Simulation summary

When Zn substituting for Si at the (112)[1-10] symmetric tilt grain boundary in C11b MoSi2 (4.89 solute atoms per nm²) is calculated with r²SCAN, the minimum Zn-Si distance is 2.25 angstrom, the minimum Zn-Mo distance is 2.54 angstrom, the Bader charge of the Zn solute is -0.03 e and the normal expansion relative to the clean grain boundary is 0.05 angstrom.